Formula	System	Theory	Remark	Initial-state oxygen 1s core-electron binding energy minus its mean value in the film without defects [eV]	Initial-state O 1s core-level shift (CLS) from the same atom's binding energy in the pristine structure [eV]
amorphous InGaZnO₄ quenched at 3 K/ps	O atom (bonded to 2 In, 1 Ga and 1 Zn; 3.86 Å from the defect) (the higher in shift of 2 such) at interstitial H (charge +1; as a hydroxyl; nearest metals Ga at 2.3 Å, Ga at 2.4 Å, In at 2.6 Å, Ga at 3.0 Å and Ga at 3.0 Å)	r2SCAN	not checked against measurements; a learned potential made the glass; without the cell's charged background, about 0.2 eV higher per unit of positive charge; with the core hole its sign may differ	0.64	0.07